monoclinic HfO2 (P21/c, no. 14), F–H complex (F_i–H_i), C1 geometry, q = +1; RPBE at r2SCAN's lattice; bond length H-O (at the defect) 0.978 Å; distance H···O (to the nearest acceptor that the defect's H faces) 1.868 Å; bond length F-O (the shortest at the defect) 2.186 Å
GaInO4Zn (P2/m, no. 10), Mg–H complex (Mg_Zn–H_i), C1-symmetry configuration with q = +1, row-wise Ga–Zn order; r²SCAN; bond length H-O (at the defect) 0.970 Å; distance H···O (to the nearest acceptor that the defect's H faces) 2.087 Å; net spin moment 0 μB
β-Ga2O3 (C2/m, no. 12), Li–H complex (Li_Ga–H_i), +1 charge state, 4-fold coordinated Ga site, Cs symmetry; HSE06 at r2SCAN's lattice (remark: further local modes may be missing); bond length H-O (at the defect) 0.966 Å; distance H···O (to the nearest acceptor that the defect's H faces) 2.291 Å